DFT results

r2SCAN predicts that MnW2B2 (Cmmm, #65) has a bulk modulus B0 of 273 GPa.